Relaxed structures from a DFT study of Si on B's site at the perfect screw dislocation in BN (F-43m)

They can include metastable forms and reference structures, such as a clean host or a free molecule. Learned potentials proposed many of the starting structures, and made any amorphous part.

The defect in the dipole's cell (B287N288Si, charge -1), relaxed in r2SCAN:
576
Lattice="13.5706 -12.5353 1.2763 13.1723 12.5353 -1.2763 0 0 10.2107" pbc="T T T"
N 7.887 5.99 -0.606
B 9.379 6.5 -0.479
N 9.383 8.043 -0.455
N 10.881 3.885 -0.353
N 16.787 6.035 -0.357
B 18.267 6.564 -0.431
N 15.321 3.932 -0.274
B 12.357 4.42 -0.31
B 16.79 4.477 -0.329
N 12.351 5.981 -0.334
B 13.824 6.52 -0.31
N 13.818 8.082 -0.284
B 10.856 8.578 -0.339
B 15.285 8.623 -0.278
N 10.858 10.128 -0.251
N 13.876 1.822 -0.155
B 15.334 2.366 -0.191
N 15.268 10.188 -0.199
B 12.305 10.676 -0.169
N 12.472 -0.291 0.031
N 16.815 -0.262 0.035
B 9.506 0.196 0.01
B 25.09 0.217 0.013
B 2.739 0.283 0.024
B 13.912 0.253 -0.017
Si 18.479 0.298 -0.022
B 16.91 -1.838 0.199
N 8.152 -0.383 0.245
B 7.048 0.389 0.244
N 2.706 1.85 0.168
N 11.046 -2.398 0.253
B 4.156 2.397 0.251
N 4.159 3.95 0.34
N 9.577 -4.477 0.456
B 19.954 -3.895 0.501
N 19.946 -2.336 0.451
B 8.084 -1.856 0.481
N 7.13 1.865 0.506
B 22.024 2.363 0.516
N 22.024 3.926 0.523
B 5.637 4.475 0.456
B 20.481 0.449 0.642
B 7.134 6.536 0.599
B 6.577 -3.893 0.767
N 6.573 -2.331 0.815
B 21.478 -1.819 0.766
N 20.526 1.971 0.803
B 8.65 2.332 0.792
N 8.642 3.892 0.763
B 19.017 4.5 0.827
N 10.126 5.968 0.844
N 19.013 6.047 0.803
N 5.089 -4.412 0.866
N 17.53 3.972 0.944
B 10.132 4.411 0.865
B 11.605 6.499 0.92
B 16.042 6.547 0.943
N 11.604 8.055 0.949
N 21.559 -0.375 1.037
B 17.533 2.425 1.036
N 13.105 3.904 0.998
B 14.575 4.444 0.993
N 14.569 6.008 0.966
N 16.035 8.11 0.966
B 13.07 8.597 1.003
B 3.551 -1.806 1.084
N 11.662 1.797 1.08
N 16.081 1.852 1.108
B 13.122 2.338 1.08
N 13.059 10.158 1.084
B 14.51 10.704 1.121
N 25.855 -0.294 1.249
N 10.289 -0.318 1.343
N 14.657 -0.266 1.306
N 3.498 -0.234 1.253
B 11.716 0.224 1.266
B 22.87 0.186 1.288
B 0.544 0.252 1.295
B 4.92 0.324 1.333
B 16.096 0.274 1.268
B 14.702 -1.837 1.435
N 19.093 -0.296 1.447
N 11.861 -10.739 1.48
B 13.312 -10.2 1.477
N 13.247 -2.376 1.47
B 10.298 -1.877 1.526
N 4.905 1.878 1.525
N 13.299 -8.631 1.557
B 14.765 -8.094 1.561
N 14.761 -6.532 1.588
B 11.799 -6.033 1.635
B 16.234 -5.996 1.61
N 11.795 -4.473 1.606
N 16.226 -4.438 1.587
B 13.262 -3.94 1.551
B 17.705 -3.906 1.627
N 17.683 -2.349 1.553
B 19.19 -1.823 1.614
N 22.806 1.791 1.623
B 10.33 -8.114 1.695
N 10.325 -6.553 1.712
N 8.837 -2.415 1.703
B 6.365 2.411 1.707
N 19.212 -6.512 1.755
B 8.83 -3.945 1.776
N 6.388 3.944 1.781
N 20.706 -4.448 1.868
B 21.258 4.451 1.886
N 7.887 5.99 1.946
B 7.333 -5.987 1.955
N 7.332 -4.434 1.96
B 22.206 -3.946 2.049
B 7.886 4.439 1.95
N 22.22 -2.422 2.121
B 19.774 2.413 2.114
N 19.758 3.966 2.058
B 9.379 6.5 2.073
B 18.266 6.563 2.125
N 9.381 8.046 2.096
B 4.338 -3.893 2.201
B 5.787 -1.791 2.25
N 9.428 1.778 2.228
N 10.881 3.885 2.2
B 12.357 4.419 2.242
B 16.789 4.477 2.229
N 12.351 5.981 2.218
N 16.785 6.036 2.199
B 13.824 6.52 2.243
B 10.857 8.577 2.213
N 4.319 -2.324 2.281
B 23.674 -1.88 2.303
N 18.287 1.874 2.297
B 10.897 2.316 2.28
N 15.319 3.932 2.281
N 13.818 8.082 2.268
B 15.285 8.622 2.275
N 10.856 10.129 2.301
N 13.874 1.822 2.398
B 15.332 2.366 2.364
N 15.268 10.188 2.354
B 12.306 10.676 2.384
N 1.302 -0.264 2.53
N 23.677 -0.322 2.498
N 5.696 -0.204 2.533
B 13.909 0.252 2.54
B 18.3 0.293 2.547
N 12.469 -0.291 2.585
N 16.852 -0.244 2.589
B 9.505 0.195 2.563
B 25.091 0.22 2.568
B 2.739 0.283 2.577
N 14.074 -10.714 2.71
B 15.525 -10.17 2.744
B 12.499 -1.858 2.723
B 16.919 -1.818 2.747
N 2.706 1.85 2.721
B 11.092 -10.221 2.835
N 15.515 -8.607 2.827
N 14.009 -4.455 2.838
B 15.478 -3.919 2.83
N 11.045 -2.399 2.806
N 15.456 -2.355 2.753
N 8.151 -0.384 2.798
B 7.047 0.389 2.796
B 4.156 2.397 2.804
N 11.081 -8.644 2.912
B 12.55 -8.116 2.867
B 16.982 -8.068 2.88
N 12.545 -6.551 2.89
N 16.981 -6.512 2.909
B 14.016 -6.018 2.864
B 11.05 -3.955 2.894
N 4.158 3.95 2.893
B 9.575 -6.029 3.035
B 18.463 -5.984 2.984
N 9.575 -4.48 3.01
N 18.459 -4.43 2.963
N 19.948 -2.358 3.015
B 8.083 -1.856 3.035
B 22.025 2.325 3.042
B 5.637 4.474 3.009
B 19.953 -3.909 3.063
N 7.129 1.864 3.058
N 22.012 3.899 3.074
N 8.084 -6.528 3.164
B 7.134 6.531 3.154
B 6.576 -3.894 3.321
B 21.462 -1.859 3.332
N 20.505 1.866 3.334
B 8.65 2.332 3.344
N 8.642 3.891 3.315
N 5.089 -4.412 3.421
N 6.572 -2.332 3.368
B 10.131 4.41 3.417
B 19.014 4.479 3.374
N 10.126 5.967 3.396
N 19.013 6.035 3.354
N 17.533 3.954 3.489
B 14.574 4.444 3.546
N 14.568 6.008 3.519
B 11.605 6.499 3.472
B 16.041 6.546 3.496
N 11.604 8.055 3.5
N 16.035 8.11 3.519
B 3.551 -1.806 3.637
N 21.522 -0.389 3.567
B 20.418 0.384 3.558
N 11.66 1.797 3.632
B 13.12 2.338 3.633
B 17.539 2.393 3.575
N 13.104 3.904 3.551
B 13.07 8.596 3.556
N 13.059 10.158 3.636
N 16.078 1.849 3.66
B 14.51 10.704 3.674
N 25.852 -0.294 3.802
N 3.498 -0.235 3.806
B 11.713 0.223 3.819
B 22.876 0.186 3.82
B 0.544 0.252 3.848
B 16.104 0.277 3.81
N 10.287 -0.319 3.896
N 14.66 -0.266 3.854
N 19.064 -0.214 3.861
B 4.92 0.323 3.886
N 11.864 -10.738 4.033
B 13.316 -10.199 4.03
N 13.247 -2.376 4.022
B 14.703 -1.835 3.985
N 13.301 -8.631 4.111
B 14.767 -8.093 4.114
N 14.762 -6.53 4.14
N 16.228 -4.433 4.14
B 13.262 -3.94 4.103
N 17.686 -2.335 4.099
B 10.296 -1.879 4.079
B 19.165 -1.803 4.132
N 4.905 1.878 4.077
B 10.326 -8.125 4.246
B 11.798 -6.036 4.188
B 16.236 -5.995 4.163
N 11.794 -4.475 4.159
B 17.708 -3.903 4.179
N 22.8 1.776 4.163
N 10.32 -6.561 4.265
N 19.212 -6.514 4.308
B 8.828 -3.949 4.329
N 8.835 -2.417 4.256
B 6.365 2.41 4.26
N 6.388 3.942 4.334
N 20.706 -4.456 4.421
B 21.257 4.436 4.436
B 7.331 -5.996 4.507
N 7.33 -4.439 4.513
B 7.886 4.437 4.503
N 7.888 5.986 4.498
B 22.206 -3.953 4.604
N 19.761 3.947 4.605
B 9.38 6.498 4.625
N 9.383 8.041 4.646
N 22.213 -2.424 4.674
B 19.747 2.403 4.679
N 16.786 6.03 4.749
B 18.267 6.557 4.675
B 4.338 -3.894 4.755
N 4.319 -2.324 4.834
B 5.787 -1.792 4.803
N 9.427 1.778 4.781
B 10.896 2.316 4.833
N 10.88 3.884 4.752
N 15.318 3.93 4.832
B 12.356 4.419 4.795
B 16.791 4.468 4.777
N 12.35 5.981 4.771
B 13.823 6.52 4.795
N 13.818 8.082 4.821
B 10.857 8.576 4.764
B 15.285 8.623 4.828
N 10.857 10.127 4.849
B 23.673 -1.882 4.855
N 13.873 1.822 4.949
N 18.279 1.876 4.853
B 15.332 2.365 4.914
N 15.268 10.188 4.906
B 12.305 10.675 4.935
N 23.661 -0.327 5.042
B 18.299 0.311 5.049
N 1.302 -0.264 5.083
N 12.468 -0.292 5.136
N 5.696 -0.205 5.086
N 16.858 -0.24 5.124
B 9.504 0.195 5.115
B 25.084 0.219 5.12
B 2.739 0.283 5.13
B 13.909 0.251 5.088
N 14.074 -10.714 5.264
B 15.525 -10.171 5.298
N 15.458 -2.352 5.303
B 12.497 -1.859 5.275
B 16.919 -1.812 5.294
B 7.047 0.388 5.349
N 2.706 1.849 5.274
B 11.091 -10.225 5.385
N 15.514 -8.607 5.38
B 12.548 -8.119 5.42
B 16.982 -8.068 5.433
N 12.543 -6.553 5.443
B 14.015 -6.018 5.416
N 14.009 -4.455 5.39
B 11.048 -3.958 5.446
B 15.479 -3.918 5.382
N 11.044 -2.401 5.359
N 8.151 -0.385 5.351
B 4.156 2.396 5.356
N 4.158 3.949 5.445
N 11.076 -8.649 5.464
N 16.981 -6.512 5.462
B 18.463 -5.985 5.536
N 18.459 -4.428 5.514
B 9.573 -6.035 5.587
N 9.573 -4.484 5.562
B 19.951 -3.908 5.61
N 19.944 -2.351 5.553
B 8.083 -1.858 5.587
N 7.129 1.864 5.612
B 22.017 2.323 5.606
N 22.011 3.893 5.628
B 5.637 4.473 5.562
N 8.083 -6.538 5.715
B 7.135 6.528 5.704
B 6.576 -3.897 5.873
N 6.572 -2.333 5.921
B 21.463 -1.863 5.897
N 20.503 1.863 5.893
B 8.649 2.332 5.898
N 8.642 3.891 5.869
B 19.014 4.474 5.927
N 10.126 5.967 5.949
N 19.014 6.031 5.903
N 5.089 -4.416 5.972
N 17.532 3.954 6.04
B 10.131 4.411 5.97
B 11.605 6.499 6.025
B 16.041 6.546 6.046
N 21.519 -0.394 6.142
B 20.417 0.382 6.148
B 17.538 2.393 6.127
N 13.104 3.904 6.104
B 14.574 4.444 6.098
N 14.568 6.007 6.071
N 11.604 8.055 6.052
N 16.035 8.11 6.07
B 13.07 8.597 6.108
B 3.551 -1.806 6.189
N 11.66 1.797 6.185
N 16.076 1.849 6.211
B 13.12 2.338 6.184
N 13.06 10.158 6.187
B 14.51 10.704 6.226
N 19.057 -0.213 6.348
N 10.287 -0.319 6.448
N 14.658 -0.266 6.4
N 25.85 -0.295 6.351
N 3.498 -0.235 6.359
B 11.714 0.224 6.371
B 22.87 0.187 6.39
B 0.542 0.251 6.399
B 4.92 0.324 6.438
B 16.101 0.278 6.352
B 14.701 -1.835 6.534
N 11.859 -10.742 6.584
B 13.313 -10.201 6.583
N 13.246 -2.377 6.574
N 17.683 -2.336 6.647
B 10.296 -1.879 6.632
N 4.905 1.878 6.63
N 13.298 -8.633 6.663
B 14.765 -8.095 6.667
N 14.761 -6.532 6.693
B 11.796 -6.038 6.741
B 16.235 -5.996 6.715
N 11.793 -4.477 6.711
N 16.227 -4.434 6.691
B 13.261 -3.941 6.655
B 17.707 -3.905 6.731
B 19.16 -1.807 6.666
N 22.798 1.77 6.718
B 10.323 -8.129 6.8
N 10.319 -6.564 6.817
N 8.835 -2.418 6.808
B 6.365 2.41 6.813
N 19.212 -6.516 6.86
B 8.828 -3.95 6.881
N 6.388 3.943 6.887
N 20.708 -4.462 6.968
B 21.254 4.438 6.992
B 7.33 -5.999 7.058
N 7.33 -4.441 7.064
B 7.886 4.438 7.056
N 7.887 5.988 7.052
B 22.208 -3.956 7.155
N 22.218 -2.435 7.218
N 19.758 3.951 7.158
B 9.379 6.499 7.178
B 18.267 6.562 7.224
N 9.383 8.041 7.199
B 4.338 -3.894 7.305
N 9.428 1.778 7.334
B 19.748 2.395 7.256
N 10.88 3.885 7.305
B 12.356 4.42 7.348
B 16.79 4.476 7.325
N 12.35 5.981 7.323
N 16.786 6.035 7.299
B 13.823 6.52 7.348
B 10.857 8.577 7.317
N 4.319 -2.324 7.386
B 23.674 -1.884 7.406
B 5.787 -1.792 7.355
N 18.277 1.871 7.402
B 10.897 2.317 7.386
N 15.319 3.932 7.384
N 13.818 8.082 7.373
B 15.285 8.622 7.38
N 10.859 10.127 7.402
B 18.291 0.284 7.548
N 13.874 1.822 7.502
B 15.333 2.365 7.464
N 15.268 10.188 7.459
B 12.306 10.676 7.487
N 1.302 -0.264 7.634
N 23.669 -0.333 7.593
N 5.697 -0.204 7.638
B 13.91 0.252 7.638
N 12.47 -0.292 7.688
N 16.843 -0.243 7.661
B 9.505 0.195 7.668
B 25.084 0.216 7.673
B 2.739 0.283 7.682
N 14.072 -10.715 7.816
B 12.498 -1.859 7.827
B 16.908 -1.816 7.839
N 2.706 1.849 7.826
B 11.084 -10.228 7.941
B 15.523 -10.171 7.85
N 15.513 -8.608 7.932
N 14.007 -4.456 7.942
B 15.476 -3.921 7.934
N 11.045 -2.4 7.911
N 15.453 -2.356 7.853
N 8.151 -0.384 7.903
B 7.047 0.389 7.902
B 4.156 2.397 7.909
N 11.074 -8.651 8.018
B 12.546 -8.12 7.973
B 16.981 -8.069 7.985
N 12.542 -6.554 7.995
N 16.98 -6.514 8.014
B 14.014 -6.02 7.969
B 11.049 -3.957 7.999
N 4.158 3.95 7.998
B 9.573 -6.034 8.14
B 18.462 -5.987 8.087
N 9.574 -4.483 8.114
N 18.457 -4.434 8.065
N 19.95 -2.382 8.091
B 8.084 -1.857 8.139
B 5.637 4.475 8.115
B 19.957 -3.918 8.157
N 7.13 1.864 8.164
B 21.99 2.323 8.183
N 22.01 3.903 8.183
N 8.083 -6.535 8.267
B 7.134 6.534 8.259
B 6.576 -3.895 8.424
B 21.469 -1.844 8.431
N 8.642 3.892 8.422
N 5.089 -4.413 8.522
N 6.573 -2.332 8.472
N 20.487 1.891 8.478
B 8.65 2.332 8.45
B 10.131 4.411 8.523
B 19.017 4.498 8.473
N 10.126 5.968 8.502
N 19.013 6.045 8.452
N 17.532 3.97 8.585
N 14.569 6.008 8.624
B 11.605 6.5 8.578
B 16.042 6.547 8.599
N 11.603 8.056 8.606
N 16.035 8.11 8.623
B 3.551 -1.806 8.741
N 21.532 -0.406 8.665
N 19.031 -0.315 8.746
N 11.662 1.797 8.738
B 13.122 2.338 8.737
B 17.538 2.42 8.661
N 13.105 3.904 8.656
B 14.575 4.444 8.65
B 13.07 8.597 8.661
N 13.059 10.158 8.741
N 16.083 1.852 8.766
B 14.51 10.704 8.779
N 25.855 -0.295 8.902
N 3.498 -0.234 8.911
B 11.716 0.224 8.923
B 22.85 0.165 8.949
B 16.101 0.28 8.898
N 10.289 -0.318 9.001
N 14.66 -0.265 8.954
B 0.543 0.251 8.951
B 4.92 0.324 8.991
B 20.386 0.351 9.028
N 11.857 -10.743 9.138
B 13.31 -10.202 9.136
N 13.247 -2.376 9.127
B 14.702 -1.837 9.088
N 13.297 -8.633 9.215
B 14.764 -8.096 9.219
N 14.759 -6.533 9.245
N 16.223 -4.44 9.244
B 13.262 -3.941 9.208
N 17.669 -2.354 9.197
B 10.297 -1.878 9.184
B 19.141 -1.846 9.176
N 4.905 1.878 9.183
B 11.797 -6.037 9.293
B 16.233 -5.999 9.268
N 11.794 -4.475 9.264
B 17.701 -3.914 9.282
N 22.792 1.78 9.284
B 10.322 -8.127 9.354
N 10.32 -6.56 9.37
N 19.212 -6.514 9.413
B 8.83 -3.946 9.433
N 8.837 -2.415 9.36
B 6.365 2.411 9.365
N 6.388 3.944 9.44
N 20.706 -4.454 9.525
B 21.265 4.468 9.542
B 7.333 -5.989 9.609
N 7.332 -4.435 9.616
B 7.886 4.439 9.609
B 22.209 -3.95 9.709
N 19.769 4.01 9.708
N 22.225 -2.437 9.775
B 19.794 2.498 9.776
B 4.338 -3.893 9.858
N 4.319 -2.324 9.938
B 5.787 -1.791 9.907
N 9.428 1.778 9.886
N 18.3 1.992 9.941
B 10.897 2.317 9.939
B 23.675 -1.881 9.96
N 23.687 -0.328 10.149
N 1.302 -0.264 10.187
N 5.697 -0.204 10.191
N 14.073 -10.715 10.368
B 15.524 -10.171 10.402
N 15.452 -2.363 10.411
B 12.5 -1.858 10.381
B 11.081 -10.227 10.495
N 15.514 -8.607 10.485
B 12.546 -8.119 10.525
B 16.982 -8.068 10.538
N 12.543 -6.553 10.548
B 14.014 -6.02 10.522
N 14.006 -4.457 10.496
B 15.475 -3.925 10.489
N 11.076 -8.647 10.57
N 16.981 -6.512 10.567
B 18.464 -5.983 10.641
N 18.458 -4.427 10.618
B 11.051 -3.954 10.551
B 9.577 -6.025 10.692
N 8.09 -6.517 10.819
